Compound, Symmetry, System, Theory, Remark, Top optical phonon [cm-1]
monoclinic ordered Cs0.5Rb0.5AuTeSe2, C2, "uniaxially strained by +1% along [100], zero transverse strain", GGA-PBEsol, without LO-TO splitting, 228